First-principles data

- Au14InZn in P4/mmm, #123, In_i^{0} defect, 32-atom cell, μi = μi(pure element): HSE (remark: doubtful: it includes the strain energy of another functional's geometry) formation energy E_f 2.7 eV
- ClKMoO5P in P4/nmm, #129, (100) surface plane, film thickness 12.9 Å: r2SCAN+rVV10 largest local magnetic moment (spin contribution) 0.499 μ_B